Formula & Symmetry & Method & Conduction-band effective mass [m_e] \\
\hline
K2SSb2Se3 & P1, triclinic & r2SCAN+rVV10 & 0.45 \\
Ba2Bi4Ca3 & P2_1/c, monoclinic & r2SCAN+rVV10 & 0.90 \\
RaMg2OsH8 & P42/mmc & r2SCAN & 0.65 \\
Na4Te8UY3 & R-3m, rhombohedral & r2SCAN+rVV10 & 0.50 \\
Gd3NOSe2 & C2/m, monoclinic & r2SCAN & 1.10 \\
NaZnInCl6 & P-31c & r2SCAN+rVV10 & 0.61 \\
H2Li2SSe & Pm, monoclinic & r2SCAN & 0.47 \\
NZP-type O12P3RbTi2 & - & r2SCAN & 9.80 \\
Tl2HgCl4 & Pbam & r2SCAN+rVV10 & 0.96 \\
As2Ba3 & R-3c, rhombohedral & r2SCAN+rVV10 & 0.27 \\
Ca4NiO6 & R-3c, rhombohedral & r2SCAN+U & 2.70 \\
CaMgS2 & R-3m, rhombohedral & r2SCAN & 0.46 \\
C13H13ClN2O3 & P21 & r2SCAN+rVV10 & 4.20 \\
Gd7I12Ru & R-3, rhombohedral & r2SCAN+rVV10 & 30.00 \\
BO4SrY & Pnma, orthorhombic & r2SCAN & 0.57 \\
SnGeTe2 & R-3m & r2SCAN+rVV10 & 0.13 \\